Simulation summary

Substitutional nitrogen on the oxygen site next to substitutional arsenic on the silicon site in alpha-quartz SiO2 (P3_221) (charge -1, spin 1/2, about C1 symmetry, nucleus: O with 2 Si at 1.60 to 1.61 Å, 4.4 Å from the atom with the most spin) was studied in r2SCAN on HSE06 geometries (remark: this charge is never the stable one; in a test radical the isotropic part was over 25% off the all-electron value), where its ¹⁷O Fermi contact term equals -10.1 MHz and its anisotropic ¹⁷O hyperfine coupling constant b (A∥ = a + 2b) equals -1.05 MHz.